hydroxylated (-111) surface of monoclinic ZrO2 with 4.5 bridging OH groups per nm², surface Zr atom (bonded to 5 O, and to O of the adsorbate; 1.2 Å below the adsorbate-free surface's top heavy atom) beside intact adsorbed CF3COOH, coverage 0.75 per nm²
functional: r2SCAN+rVV10
remark: at best metastable, as a reacted form is lower; a bond of the surface opens
length of the shortest zirconium–oxygen bond: 2.04 Å
longest Zr-O bond distance: 2.31 Å
Zr–O(ads) bond length: 2.14 Å